Computed values

formula  symmetry  method  density ρ [g cm⁻³]
Er2Ru3Si5  Ibam  r²SCAN  8.09